Q: What does ωB97M-V//ωB97X-D3(BJ) give for Pt(CH₃)₂(CO)₂ + SiH₄ → Pt(SiH₃)(CH₃)(CO)₂ + CH₄ (silylation, gas phase)?
A: The Eckart tunneling factor at the highest transition state (100 °C) is 2.1, the Eckart tunneling factor at the highest transition state (200 °C) is 1.5, the Eckart tunneling factor at the highest transition state (300 °C) is 1.3 and the Eckart tunneling factor at the highest transition state (400 °C) is 1.2.

Task: estimate the HSE06 on r2SCAN geometries result for a Zn atom (neighbours O at 1.89, 1.91, 2.12 and 2.15 Å; H at 1.71 Å; nearest metal Ga at 2.85 Å; 1.71 Å from the defect) at interstitial H (charge 0; as H on metal; nearest metals Zn at 1.7 Å, Zn at 1.7 Å, Ga at 2.5 Å, Zn at 2.9 Å and In at 3.4 Å) in a-In–Ga–Zn–O with cation ratio In:Ga:Zn = 1:3:6 (remark: a learned potential made the glass; the structure isn't a minimum in HSE06; this form is never the stable one in HSE06).
Answer: net s spin on the atom (in its PAW sphere) -0.013 electrons, net p spin on the atom (in its PAW sphere) 0.007 electrons and net d spin on the atom (in its PAW sphere) 0.074 electrons